Simulation summary

Compound & Symmetry & Method & Remark & Result & experimental value \\
\hline
InNbO4 & Cmmm & GGA-PBE & - & softest optical mode frequency at q = 0 (negative if unstable) -114.6 cm^-1 & - \\
GdYPt2Bi2 & R3m & GGA-PBEsol & - & magnetization M 1.17 μB/atom & - \\
C15 ZrFe2 & Fd-3m & r²SCAN & doubtful: it includes the strain energy of another functional's geometry & formation energy -0.21 eV atom⁻¹ & formation enthalpy = -75 kJ/mol \\
LiBe2SiGe & P4/nmm & GGA-PBE & - & near-Fermi-level density of states (DOS, window half-width ≈ 0.2 eV) 0.214 states/eV per atom & - \\